Simulation summary

CaCe3Se4 (Cmmm); SevenNet-0 (machine-learned potential); formation enthalpy -1.84 eV atom⁻¹
OsRb4O4 (C2/m); r2SCAN; formation enthalpy -1.42 eV atom⁻¹
Al2Pt2TaGe (I4/mmm); LDA (remark: doubtful: it includes the strain energy of another functional's geometry); formation enthalpy -0.54 eV atom⁻¹
ScInTa2O8 (P2); r2SCAN; formation enthalpy -3.08 eV atom⁻¹
CuZnHgBTe4 (I-4); WC (remark: doubtful: it includes the strain energy of another functional's geometry); formation enthalpy -0.05 eV atom⁻¹
VNi5 (F-43m); SOGGA; formation enthalpy -0.04 eV atom⁻¹
Sr2Ra2SiGe (P-4m2); HSE06; formation enthalpy -0.33 eV atom⁻¹
C7H8O2S (P-1); rVV10; formation enthalpy -0.28 eV atom⁻¹
Bi2Ca2RbCs (P4mm); r2SCAN; formation enthalpy -0.90 eV atom⁻¹
SnAg2Ni5 (I4/mmm); vdW-DF-cx (remark: doubtful: it includes the strain energy of another functional's geometry); formation enthalpy 0.09 eV atom⁻¹
SnTiMoSe6 (P3m1); r2SCAN+rVV10; formation enthalpy -0.68 eV atom⁻¹
AuCaAs (P4/nmm); r2SCAN; formation enthalpy -0.81 eV atom⁻¹
Ga2AlB2As5 (P1); MACE-MPA-0 (machine-learned potential); formation enthalpy -0.07 eV atom⁻¹
Mo2NbS3Se3 (P3m1); SCAN (remark: doubtful: it includes the strain energy of another functional's geometry); formation enthalpy -0.87 eV atom⁻¹
AlIn5N4Sb2 (P3m1); r2SCAN+SOC; formation enthalpy -0.15 eV atom⁻¹
HgCs2Se2 (C2/m); HSE06; formation enthalpy -0.97 eV atom⁻¹
SnW3Nb2 (Cmmm); PBEsol; formation enthalpy 0.15 eV atom⁻¹
Sn5Ag3 (Pmmm); r2SCAN; formation enthalpy 0.19 eV atom⁻¹
Rh2CrCd (P4/mmm); r2SCAN (remark: doubtful: a missing or small moment may come from starting with too little spin, or none); formation enthalpy -0.03 eV atom⁻¹
Ni4CoFe2 (Imm2); MACE-MPA-0 (machine-learned potential); formation enthalpy -0.02 eV atom⁻¹
PdCs2S2 (Immm); SevenNet-l3i5+D3(BJ) (machine-learned potential); formation enthalpy -0.97 eV atom⁻¹
Sc2GeSe4 (P1), P1 configuration, 50% heteroatomic pairs; PBEsol; formation enthalpy -1.27 eV atom⁻¹
Al5InAs3P3 (P3m1); MACE-MPA-0 (machine-learned potential); formation enthalpy -0.48 eV atom⁻¹
BeMgGe2P4 (I-4); MS0; formation enthalpy -0.35 eV atom⁻¹